{"compound": "Au", "space_group": "Fm-3m, cubic", "system": "Pb substituting for Au at an intrinsic stacking fault (ISF) on (111)", "method": "r²SCAN (VASP)", "Bader charge of Pb at the site nearest the fault plane [e]": 0.7, "distance from Pb on the site closest to the fault plane to its nearest Au neighbor [Å]": 2.984, "off-site shift Δr(Pb) at the site closest to the fault [Å]": 0.02, "QTAIM charge of Pb at a site remote from the fault [e]": 0.7, "distance from Pb to its nearest Au neighbor in the bulk-like region far from the fault [Å]": 2.978, "distance of the Pb atom from its ideal site in the bulk-like region far from the fault [Å]": 0.00}
{"compound": "HfZrO4", "space_group": "Pc, monoclinic", "system": "Zn-on-Hf substitution, polar orthorhombic, layer-by-layer Hf/Zr ordering on (001), defect charge -2", "method": "r2SCAN meta-GGA", "remark": "such values missed their lab check, which had only other elements", "initial-state Zr 3d core-level shift ΔEB with respect to the perfect crystal for the atom at 3.3 Å from the defect centre [eV]": -0.41, "initial-state Zr 3d core-level shift ΔEB with respect to the perfect crystal for the atom at 3.4 Å from the defect centre [eV]": -0.34, "initial-state Zr 3d core-level binding-energy shift relative to the perfect crystal (single atom 3.5 Å from the defect center, lower value of the 2 inequivalent sites at that distance) [eV]": -0.45, "initial-state Zr 3d core-level binding energy shift relative to the pristine crystal for an atom 3.5 Å from the defect center (higher value of 2 inequivalent site types at that distance) [eV]": -0.35, "initial-state Hf 4f core-level shift ΔEB with respect to the perfect crystal for the atom at 3.6 Å from the defect centre [eV]": -0.38, "initial-state Zr 3d core-level shift ΔEB with respect to the perfect crystal for the atom at 3.6 Å from the defect centre [eV]": -0.38}